First-principles data

formula  system  theory  remark  thermodynamically stable charge state for E_F at the Al₀.₂₅Ga₀.₇₅N valence band maximum [e]  most stable defect charge when the Fermi energy is at the bottom of the Al₀.₂₅Ga₀.₇₅N conduction band [e]
interstitial H near the interface of Al2O3 on Al0.25Ga0.75N(0001)  4.6 Å into the amorphous Al2O3 from interface 2, the N face, (000-1), of Al0.25Ga0.75N against Al2O3, bonded to 1 O at charge +1, bonded to 1 Al at charge -1  HSE06 hybrid DFT  one site in one model; shallow levels aren't counted; its depth differs with its charge  1  -1
near-interface V_Ga-H defect at Si₃N₄ on the polar faces of Al₀.₂₅Ga₀.₇₅N  3.2 Å into the Al0.25Ga0.75N from interface 1, the metal face, (0001), of Al0.25Ga0.75N against Si3N4  HISS  one site in one model; shallow levels aren't counted; the defect moves or rebonds away from this site; includes a wider rearrangement of the stack; a broken-symmetry spin state  4  -2
a Ga dangling bond (backed by three N) with Ge in place of the Ga near the interface of SiO2 on the polar faces of Al0.25Ga0.75N  0.5 Å into the Al0.25Ga0.75N from interface 1, the metal face, (0001), of Al0.25Ga0.75N against SiO2  HISS  one site in one model; shallow levels aren't counted; the defect moves or rebonds away from this site; includes a wider rearrangement of the stack; the carrier is trapped on other atoms nearby  2  -1